Calculated properties

1. otherwise saturated Cl/Si(001)-(2×1) surface, reaction Si3H8(g) → SiH(SiH3)2* + H* (dissociative adsorption) at the two atoms of one dimer (bare Si and bare Si), 2.36 nm² cell: transition-state theory on HSE06-D3(BJ)//r2SCAN+rVV10 with a ωB97M-V cluster correction (remark: r2SCAN+rVV10 missed its lab check on barriers) log10 surface reaction rate constant (s⁻¹, from the adsorbed state, 800 °C) 11.1, log10 surface reaction rate constant (s⁻¹, from the adsorbed state, 1000 °C) 11.4